DFT results

trigonal CaInGeH (P3m1) was studied in DFT-r2SCAN, where its min. optical phonon freq. at Γ (imag. as negative) equals 121.3 cm⁻¹.
CuPt-ordered GaAlAs2 (R3m) (at 0.5 GPa) was studied in DFT (LDA), where its atomic volume equals 22.1 Å³ per atom.